1. SrPb2Te2Se (Immm): PET-MAD-S 1.6 (machine-learned potential) compression modulus 42 GPa
2. AuSn4, (010) film, about 12 Å thick, with Sb for the outermost Sn: HSE06 calculated band gap E<sub>g</sub> 0.00 eV
3. Ru2O5 (C2/m), neutral Ru vacancy, 28-atom cell, O-rich: HSE06 (remark: doubtful: it includes the strain energy of another functional's geometry) formation energy E<sub>f</sub> 3.33 eV
4. (11-20) CoPtGe<sub>4</sub> surface (R-3m), 6.1 Å film: r2SCAN γ<sub>surf</sub> 1.05 J/m²